Calculations on the neutral point defect Vac<sub>C</sub> in V<sub>4</sub>C<sub>2</sub>Si in Cmcm, orthorhombic (42-atom supercell, elemental reference states) with DFT (PBEsol) yield a formation enthalpy of 1.77 eV. Calculations on TaTe4I in P-1 with HSE06+D3 yield an average volume per atom of 32.6 Å3/atom. With DFT-LDA, we obtain for a (10-10) slab of D019 Ni<sub>3</sub>Al (8.7 Å slab) a net spin moment of 0.08 Bohr magnetons per atom. With r2SCAN meta-GGA, we obtain for a (100) slab of lanthanum copper oxide La<sub>4</sub>Cu<sub>2</sub>O in I4/mmm, tetragonal (9.8 Å slab) a work function Φ of 2.43 eV. With DFT (PBEsol), we obtain for a (010) slab of platinum indium antimonide Pt<sub>3</sub>In<sub>2</sub>Sb in Cmcm, orthorhombic (10.6 Å slab) (remark: doubtful) an electronic DOS in a window of about ±0.2 eV centered on the Fermi energy of 0.472 states/eV per atom. With BEEF-vdW, we obtain for a (010) slab of ordered Cd<sub>0.6</sub>Zn<sub>0.4</sub>Te in Cm, monoclinic (8.9 Å slab) an EA of 3.98 eV. With r2SCAN meta-GGA, we obtain for a (110) slab of ordered LaP<sub>0.5</sub>As<sub>0.5</sub> in P4/mmm, tetragonal (12.1 Å slab) a surface formation energy of 0.64 J/m2. Calculations on PdRu<sub>6</sub> intermetallic in C2/m, monoclinic with HSE06 hybrid DFT yield a calculated E<sub>g</sub> of 0.00 eV.